DFT results

[LDA] (10-10) Ni5Si surface (P-62m), 14.7 Å thick layer (remark: doubtful: it includes the strain energy of another functional's geometry): specific surface energy = 3.00 J m-2
[PBEsol] (010) Ge3SiC surface (Cm), 7.3 Å thick layer: specific surface energy = 1.03 J m-2
[MS-B86bl] (11-20) Ca3Mg4Y2 surface (P-3m1), 11.0 Å thick layer (remark: doubtful: it includes the strain energy of another functional's geometry): specific surface energy = 0.70 J m-2
[PBEsol] (11-20) RhAuSn2 surface (P-3m1), 10.4 Å thick layer: specific surface energy = 1.13 J m-2
[PBEsol] Y2Pt6Si (R-3m), (0001) surface, 17.3 Å film: specific surface energy = 1.10 J m-2
[HSE06] (11-20) BaV2F6 surface (P-31m), 11.0 Å thick layer (remark: not the ground state): specific surface energy = 0.63 J m-2
[HSEsol] (100) LaRuNAs surface (P4/nmm), 6.1 Å thick layer (remark: doubtful: it includes the strain energy of another functional's geometry): specific surface energy = 1.63 J m-2
[r2SCAN] (010) Pt3Si surface (C2/m), 7.8 Å thick layer: specific surface energy = 1.81 J m-2
[BEEF-vdW] CoPt3 (I4/mmm), (100) surface, 5.7 Å film (remark: doubtful: it includes the strain energy of another functional's geometry): specific surface energy = 1.95 J m-2
[MACE-MPA-0 (machine-learned potential)] (110) AuCd-type MoPt surface, 4.6 Å thick layer: specific surface energy = 2.36 J m-2
[PBEsol] (10-10) Zr3NiCu2Al3 surface (P-62m), 5.6 Å thick layer: specific surface energy = 2.24 J m-2
[PET-OMat-S+D3(BJ) (machine-learned potential)] (11-20) NaLi2LaP2 surface (P-3m1), 4.3 Å thick layer: specific surface energy = 0.99 J m-2